With DFT-PBEsol, we obtain for tetragonal Ta$_{2}$LaAgO$_{7}$ (P4/mmm) an energy of formation of -2.59 eV per atom.

Calculations on tetragonal Ru$_{9}$WTa$_{2}$ (P4/mmm) (-1% biaxial strain in the (001) plane) with DFT-PBEsol yield a volume of 14.0 Å³ per atom.

Calculations on trigonal AlWN$_{2}$ (P3m1) (-1.2% biaxial strain in the (0001) plane) with PET-OMAD-S (machine-learned potential) yield an energy relative to the unstrained cell of 4.527 meV/atom and a mean in-plane stress, positive in tension of -5.102 GPa.

With MACE-MPA-0+D3(BJ) (machine-learned potential), we obtain for orthorhombic SnOsO (Pmn2$_{1}$) (-1.2% biaxial strain in the (001) plane) (remark: doubtful: it relaxed to a cell whose proportions differ from the given one's by over 8%) a volume of 14.8 Å³ per atom.